Simulation summary

Formula & Space group & System & Functional & Remark & Anisotropic ¹⁸⁷Re hyperfine constant b (A∥ = a + 2b) [MHz] \\
\hline
InGaZnO4 & P2/m & Re on Ga's site, Ga and Zn ordered in rows, charge +1, spin 3/2, about C1 symmetry, nucleus: Re with 5 O at 1.92 to 2.09 Å, part of the defect and with the most spin & HSE06 hybrid DFT & transition-metal guests' couplings missed their lab check; the orbital term is left out, and may be large & -23.2 \\